Compound  Case  Theory  Remark  Energy change on adsorption of the intact molecule (negative if bound) [eV]
bare W(110)  trimethylaluminium adsorbed on a full inhibitor layer of butanethiol (bound by BuSH → C4H9S* + ½ H2; 6.1 per nm²), 1.48 nm² cell  r2SCAN+rVV10  not checked against measurements  -0.32